RPBE//r²SCAN+rVV10 gives the reaction O-H* + InCl3 → O-InCl2* + HCl (first ligand exchange) on amorphous InGaZnO4 with a surface OH density of 6.9 nm⁻² (slab area 1.16 nm² per cell) (remark: r2SCAN+rVV10 missed its lab check on barriers; a lower path may exist; a more strongly bound state lies off this path; one patch of a glass that a learned potential made; the gas binds more strongly elsewhere, from where a barrier would be higher) an activation barrier (from the adsorbed state) of 1.06 eV and an overall barrier (largest rise from any state to a later one, desorption included) of 1.06 eV.
CCSD(T)//ωB97X-D3(BJ) predicts that the gas-phase formation of SiBrI3 and HBr from SiBr2I2 and HI by protonolysis has a reaction enthalpy at 298 K of 7.9 kJ/mol.